DFT results

crystal, space group, theory, result
SbOF, Pnma, r2SCAN+rVV10, electron mass (along b) 0.38 m_e; electron mass (along c) 0.77 m_e; electron mass (along a) 1.2 m_e
MnLiCsCl6, P312, r2SCAN+U+rVV10, electron mass (in the ab plane) 8.0 m_e; electron mass (along c) 11 m_e
AcIBr2, Cmcm, r2SCAN+rVV10, electron mass (along a) 0.54 m_e; electron mass (along b) 0.57 m_e; electron mass (along c) 0.70 m_e
Cu3Rb7O8, P1, r²SCAN, electron mass (along c) 5.1 m_e; electron mass (at 11° from [1−10]) 30 m_e